SrYF₅ (space group No. 15), H at the F position (H_F) (2-fold site), 1 in 20 by r²SCAN -> substitution energy 5.34 eV
Fr₃HCl₂ (space group No. 164), Ba at the Fr position (Ba_Fr) (next to 3 Cl and 3 H), 1 in 12 by HSE06 (remark: doubtful: it includes the strain energy of another functional's geometry) -> substitution energy 0.01 eV
Mn₃Cr₃Fe₅Si₅ (space group No. 160) by MACE-MPA-0 (machine-learned potential) -> transverse speed of sound in a polycrystal 3.726 km/s, elastic Debye temperature 552.7 K
ordered MoSe₀.₅Te₁.₅ (space group No. 10), As at the Se position (As_Se), 1 in 4 by LDA (remark: doubtful: it includes the strain energy of another functional's geometry) -> substitution energy 1.28 eV
ordered AlP₀.₂₅As₀.₇₅ (space group No. 115) by HSE06 -> calculated widest gap near the Fermi level 2.002 eV, calculated gap between filled and empty levels 2.002 eV
rock-salt ScS, Se at the S position (Se_S), 12.5% Se by r2SCAN-L -> density of states within about 0.4 eV of the Fermi level 0.520 states/eV per atom
CdNiC2O6 (space group R-3), Pt substituting for Ni, 1 in 7 by r2SCAN+rVV10 -> net spin moment of the cell 12 μB, largest spin moment on one atom 1.710 μB
Pd₃AgSe₆ (space group No. 146), neutral antisite Se on the Pd sublattice (Se_Pd) (site 2 of 3), 40-atom cell, from the pure elements by PBEsol (remark: doubtful) -> defect formation energy 1.63 eV
V₂Cr₂GaSe₈ (space group No. 44), neutral vacancy on the Se sublattice (v_Se) (next to 2 Cr and 1 V), 26-atom cell, from the pure elements by r²SCAN -> defect formation energy 2.08 eV
TiBi2 (space group I4/mcm), (101) surface, 11.2 Å film by HSE06 -> calculated band gap 0.00 eV
M-type GdTaO4 (space group C2/c), Nb substituting for Gd, 1 in 4 by r²SCAN -> net spin moment of the cell 23 μB, largest spin moment on one atom 6.929 μB
MgSnF₆(112̄0) (space group No. 148), 8.0 Å film by PET-MAD-S 1.6+D3(BJ) (machine-learned potential) -> surface energy 0.95 J/m²
Au5Zn2Ga2 (space group C2/m), (110) surface, 7.8 Å film by HSEsol -> calculated band gap 0.00 eV
L12 TiPt₃, Cu at the Ti position (Cu_Ti), 1 in 8 by optB88-vdW (remark: doubtful) -> density of states within about 0.4 eV of the Fermi level 0.499 states/eV per atom
In6Bi2SbSe3 (space group C2/m) by LDA -> energy of formation -0.24 eV per atom
TiMo₃Se₈ (space group No. 25) by GFN1-xTB (tight binding) (remark: doubtful: it relaxed to a cell whose proportions differ from the given one's by over 8%) -> density of states within about 0.4 eV of the Fermi level 0.493 states/eV per atom
Ga₂S₃, Co at the Ga position (Co_Ga) (6-fold site) in a sheet, 1 in 16 by HSE06 -> calculated widest gap near the Fermi level 2.783 eV, calculated gap between filled and empty levels 2.783 eV
La₆Co₂N(110) (space group No. 12), 14.9 Å film by BEEF-vdW (remark: doubtful: it includes the strain energy of another functional's geometry) -> surface energy 0.68 J/m²
K₂ScTlI₆ (space group No. 146), Te at the I position (Te_I) (site 2 of 2), 1 in 24 by LDA (remark: doubtful: it includes the strain energy of another functional's geometry) -> substitution energy 2.49 eV
Ni₅Ga₂Si (space group No. 139), neutral antisite Si on the Ni sublattice (Si_Ni) (next to 8 Ni and 4 Si), 32-atom cell by PBEsol (remark: doubtful: the average over energy may be far from the value at the Fermi level itself, and can even change the other way) -> density of states within about 0.4 eV of the Fermi level 0.526 states/eV per atom
Ag5Se4 (space group I4/m) by PBEsol -> volume 24.1 Å³ per atom
CoMn (space group Pm-3m) by rMS-RPBEl -> net moment 2.03 μB per atom
Y3Cu8Ga (space group Cm), Ag substituting for Cu (site 2 of 4), 1 in 24 by r2SCAN+SOC (remark: doubtful: it includes the strain energy of another functional's geometry) -> substitution energy 0.20 eV
Sc₂MnRh₃(010) (space group No. 65), 13.1 Å film by HSE06 (remark: doubtful: it includes the strain energy of another functional's geometry) -> surface energy 1.99 J/m²
MgBe2S3 (space group Cc), (010) surface, 16.4 Å film by GW (G0W0@PBEsol) -> calculated band gap 4.73 eV
ordered Zr₀.₅Ti₀.₅Ge₀.₅Si₁.₅(100) (space group No. 5), 4.3 Å film by MACE-MPA-0 (machine-learned potential) -> surface energy 1.31 J/m²
CaAlAsO (space group P63mc) by r²SCAN -> energy of formation -2.08 eV per atom
Mg₂Cu (space group No. 70), neutral antisite Cu on the Mg sublattice (Cu_Mg) (site 2 of 2), 36-atom cell, Cu-rich by r²SCAN -> defect formation energy 0.34 eV
MgSeO₄ (space group No. 62), Au at the Mg position (Au_Mg), 1 in 8 by HSE06 -> lattice constant a 9.052 Å, lattice constant b 6.894 Å, lattice constant c 5.002 Å, mean distance from the doped site to its 6 nearest neighbours 2.325 Å, change in volume per atom 3.071 %
ErCo₂Si₂ (space group No. 139) by HISS -> density of states within about 0.2 eV of the Fermi level 0.203 states/eV per atom, spin polarisation near the Fermi level -0.18 %, largest spin moment on one atom 3.015 μB
Cu₇Al₃(110) (space group No. 12), 7.1 Å film by PET-OMat-S (machine-learned potential) (remark: doubtful: the cells may differ in a second way, such as a distortion that only some of them made, so their differences needn't come from the stated change) -> surface energy 1.55 J/m²
BaAg₂GeS₄(001) (space group No. 23), 11.9 Å film by PBEsol+D3(BJ) -> ionization potential 5.13 eV